* Na6FeS4 [P63mc], Bi substituting for Fe, 1 in 4: r2SCAN net spin moment of the cell 11 μB, largest spin moment on one atom 3.239 μB
* CrMn4Se8 [R-3m, rhombohedral], neutral Se_i defect, 26-atom cell: HSE06 net spin moment of the cell 37.67 μB, largest spin moment on one atom 4.359 μB
* fergusonite-type MoCaO4, Re_Mo defect, 1 in 4: r2SCAN+rVV10 net spin moment of the cell 1 μB, largest spin moment on one atom 0.411 μB
* MnLi2Br5 [Cm, monoclinic], Ni_Mn defect, 1 in 4: r2SCAN+rVV10 net spin moment of the cell 3 μB, largest spin moment on one atom 3.849 μB
* BaP2O4H4 [Ccce, orthorhombic], N_O defect, 1 in 16: rVV10 net spin moment of the cell 1 μB, largest spin moment on one atom 0.520 μB
* SnCoMn2 [F-43m, cubic], Ti_Mn defect (next to 4 Mn and 4 Sn), 1 in 16: PBEsol (remark: doubtful: a reported test of magnetic order or of stability may not show what is said of it) net spin moment of the cell 19.76 μB
* AuIn2 [Fm-3m], Gd substituting for In, 1 in 16: PBEsol+U+SOC net spin moment of the cell 7.334 μB, largest spin moment on one atom 6.917 μB, largest orbital moment on one atom, in size 0.002 μB
* Ga6In2AsSb7 [Cm, monoclinic], neutral V_Ga defect (site 5 of 6), 48-atom cell: HSE06 (remark: doubtful) net spin moment of the cell 0.500 μB, largest spin moment on one atom 0.086 μB
* RbC3O3 [C2/m], neutral O vacancy (site 2 of 2), 28-atom cell: PBEsol net spin moment of the cell 2 μB, largest spin moment on one atom 0.491 μB, median energy of the optical transitions 1.923 eV
* Ga5AlP2As4 [P3m1], neutral P vacancy (site 1 of 2), 36-atom cell: PBEsol (remark: doubtful) net spin moment of the cell 0.250 μB, largest spin moment on one atom 0.022 μB
* Au14MnGe [Amm2, orthorhombic], neutral V_Au defect (site 5 of 7), 32-atom cell: r2SCAN (remark: doubtful) net spin moment of the cell 8.69 μB
* fluorite NpO2, Y_Np defect, 1 in 8: r2SCAN net spin moment of the cell 20 μB, largest spin moment on one atom 2.580 μB
* YK2SbS4 [P2/m, monoclinic], neutral Sb_S defect (next to 2 Sb and 1 Y), 32-atom cell: optPBE-vdW net spin moment of the cell 0.987 μB, largest spin moment on one atom 0.116 μB
* chalcopyrite AgInSe2 [I-42d], Re substituting for Ag, 1 in 10: r2SCAN+D3(BJ) (remark: doubtful: the moment doesn't fit the electron count, so bands are partly filled on this k-mesh) net spin moment of the cell 1.75 μB, largest spin moment on one atom 0.840 μB
* GaCrMgS4 [Imma, orthorhombic], Sb_S defect (next to 1 Cr, 2 Ga and 1 Mg), 1 in 16: N12 (remark: doubtful: the moment doesn't fit the electron count, so bands are partly filled on this k-mesh) net spin moment of the cell 11.67 μB, largest spin moment on one atom 2.797 μB
* LiLa2FeO6 [R-3], Pb substituting for Fe, 1 in 4: r2SCAN (remark: not the ground state) net spin moment of the cell 10 μB, largest spin moment on one atom 2.454 μB
* SnCd2Pb2Se5 [C2/m, monoclinic], neutral Sn_Se defect (next to 6 Pb), 30-atom cell: PBEsol (remark: doubtful: the moment doesn't fit the electron count, so bands are partly filled on this k-mesh) net spin moment of the cell 0.715 μB, largest spin moment on one atom 0.068 μB
* InBiO3 [Pnma, orthorhombic], Ti_In defect, 1 in 8: r2SCAN+D3(BJ) net spin moment of the cell 1 μB, largest spin moment on one atom 0.726 μB
* CuLaO3 [Ama2, orthorhombic], Ba_La defect, 1 in 6: PBEsol net spin moment of the cell 0.995 μB, largest spin moment on one atom 0.085 μB
* Ba2VN3 [Cmce], Ge substituting for N (site 2 of 3), 1 in 12: TASK net spin moment of the cell 1 μB, largest spin moment on one atom 0.348 μB
* NiCuK2F6 [I4/mmm, tetragonal], Sr_K defect, 1 in 6: vdW-DF net spin moment of the cell 4 μB, largest spin moment on one atom 1.509 μB
* TaLaBa2O6 [R-3, rhombohedral], Mn_Ta defect, 1 in 4: PBEsol+U net spin moment of the cell 3.996 μB, largest spin moment on one atom 3.036 μB
* Al2Ga3InAs6 [P1, triclinic], neutral V_As defect (site 6 of 6), 24-atom cell: LDA (remark: doubtful) net spin moment of the cell 0.000 μB, largest spin moment on one atom 0.000 μB
* MnAl [Pm-3m], In substituting for Mn, 1 in 16: PBEsol (remark: doubtful) net spin moment of the cell 25.71 μB